optB86b-vdW predicts that Tl₂Ca(CO₃)₂ (R-3m, no. 166) has a formation energy of -1.76 eV per atom. r2SCAN+D4 predicts that ZrNbI₅ (P-1, no. 2) has a formation energy of -0.89 eV per atom. DFT (r2SCAN) gives MgIBr (I4122) a formation energy of -1.37 eV per atom. PBE0 predicts that Li₃CrH₂O₂ (I4/mmm, no. 139) has a formation energy of -1.41 eV per atom. DFT (r2SCAN) predicts that EuBe₂N₂ (I4/mcm, no. 140) has a formation energy of -1.25 eV per atom. DFT (r2SCAN) gives Li₅NdCu₂ (Cmcm, no. 63) a formation energy of -0.04 eV per atom. DFT (r2SCAN) gives LiV₂Cl₆ (Pnnm, no. 58) a formation energy of -1.75 eV per atom. DFT (r2SCAN) gives AgAs2O6 (P3112) a formation energy of -1.05 eV per atom. r2SCAN+U predicts that RuVF₈ (P-1, no. 2) has a formation energy of -2.46 eV per atom. r2SCAN+rVV10 predicts that Ti₃VMo₃ (P2/m, no. 10) (without spin polarization) has a formation energy of -0.05 eV per atom. DFT (r2SCAN) predicts that Sr₂TeS (R-3m, no. 166) has a formation energy of -2.21 eV per atom. DFT (r2SCAN) gives Ru₂SiP (Pmc2₁, no. 26) a formation energy of -0.64 eV per atom.